DFT results

L12 PdCu3, Li replacing Cu (Li_Cu), 1 in 24; hybrid DFT (HSE06); electronic DOS in a window of about ±0.4 eV centered on the Fermi energy: 0.231 states/eV per atom